{"formula": "InGaZnO₄ in a low-density amorphous state at 4.75 g/cm³", "case": "O atom (neighbours Zn at 1.86 Å (which has 3 O), Zn at 1.93 Å (4 O), In at 2.05 Å (5 O)), defect-free quenched configuration #1, spectral broadening 1 eV, measured ZnO peak used as the energy calibration standard", "xc": "r²SCAN with half a core hole", "remark": "not checked against measurements; a learned potential made the glass", "peak cross-section of the O K-edge absorption (1st of 3 peaks) [Mb]": 1.25, "peak cross-section of the O K-edge absorption (2nd of 3 peaks) [Mb]": 0.86, "peak cross-section of the O K-edge absorption (3rd of 3 peaks) [Mb]": 0.55}